Simulation summary

Q: What does HSE06 give for BaSrNi4V4O16 [I-4c2]?
A: The theoretical minimum vertical gap between the valence and conduction bands is 4.34 eV.

Q: What does HSE06 give for Nb6SI9 [P-1]?
A: The theoretical minimum vertical gap between the valence and conduction bands is 1.07 eV.